DFT results

Calculations on Ba3 Ge2 Si2 in Immm (+2.25% biaxial strain in the (001) plane) with r²SCAN yield an average volume per atom of 30.4 Å³/atom. With GGA-PBEsol, we obtain for Al1 Fe1 Mn2 V2 in Cmcm a formation energy of -0.13 eV atom⁻¹. With DD-RSH-CAM, we obtain for ordered RbTa0.5Nb0.5O3 in Imm2 (+1.12% shear strain between [010] and [100]) a calculated band gap of 4.78 eV. Calculations on Cd2 Mg1 S5 Sn2 in R-3m with revTPSS (remark: doubtful: it includes the strain energy of another functional's geometry) yield a formation energy of -0.68 eV atom⁻¹. Calculations on Au8 Zn3 in C2/m with r2SCAN+SOC yield a density of states N(E) averaged over approximately EF ± 0.4 eV of 0.255 states/eV per atom. With PET-MAD-S 1.6 (machine-learned potential), we obtain for Sr2PdH4 in I4/mmm a Hill shear modulus of 21.34 GPa, a Young's modulus (Voigt–Reuss–Hill average) of 53.89 GPa, a second-order elastic constant C11 of 84.87 GPa, a second-order elastic constant C12 of 10.80 GPa, a second-order elastic constant C13 of 18.99 GPa and a second-order elastic constant C33 of 73.32 GPa. With GGA-PBEsol, we obtain for Ru2 Si1 in P-62m a spectral reflectance at 589 nm of 64.43 %, a refractive index at a wavelength of 589 nm of 2.778 and a refractive index at a wavelength of 193 nm of 1.795. With PBEsol+DMFT, we obtain for Cu4 Mn1 Te4 in I-42m a highest long-lived on-site d-electron moment in the paramagnetic (PM) phase of 3.811 Bohr magnetons and a max. instantaneous d moment of 3.921 Bohr magnetons.